Computed values

compound, symmetry, case, measured, theory, remark, result
CuAsSe2, Pnma, "neutral Cu self-interstitial (Cu_i), supercell of 32 atoms", -, rVV10, -, calculated gap between filled and empty levels 0.000 eV
rutile MoO2 (110) surface, -, film thickness 10.4 Å, MoO2 (P21/c): work function 5.9 eV (photoemission spectroscopy), HISS, -, work function 5.6 eV
Ba2Ag4SnGe3, P-4m2, "neutral Sn-site vacancy (VSn), supercell of 40 atoms", -, r2SCAN+SOC, -, density of states within about 0.4 eV of the Fermi level 0.493 states/eV per atom
AcPtI, -, "neutral Ac-site vacancy (VAc) in a sheet, 24-atom cell, μi = μi(pure element)", -, MACE-MPA-0 (machine-learned potential), -, defect formation energy 3.5 eV
ordered In2S1.5Se1.5, Pm, -, -, HSE06+D3(BJ), -, calculated band gap 1.2 eV
Nb4VSn2, R-3m, -, -, SevenNet-0 (machine-learned potential), -, energy of formation 0.0 eV per atom
Mo15Si2Sb10, Cm, close pair, -, r2SCAN+SOC, -, density of states within about 0.4 eV of the Fermi level 0.522 states/eV per atom
SrMgZnGa2, I-4m2, -, -, r2SCAN, -, volume 22 Å³ per atom
FeCo4Pt, -, "thin (10-10)-oriented layer, roughly 10 Å in thickness, outermost Co sites occupied by Mn", -, HSE06, -, work function 3.7 eV
ilmenite-type MgSiO3, -, "Fe dopant on a Si site (FeSi), with 7.14% iron", -, r2SCAN+rVV10, "doubtful: the run may have ended in a false, metastable or unconverged electronic or spin state", net spin moment of the cell 4 μB; largest spin moment on one atom 3.349 μB
Fe3Co2Ni2, R3m, "Pd dopant on a Ni site (PdNi) (site 2 of 2), with 12.5% palladium", -, PBEsol, -, density of states within about 0.4 eV of the Fermi level 1.296 states/eV per atom; spin polarisation near the Fermi level -36.67 %; net spin moment of the cell 47.1 μB; largest spin moment on one atom 2.549 μB
HfZr3S6, C2/m, "(010) surface, 16.0 Å film", -, HSE06, -, calculated band gap 0.0 eV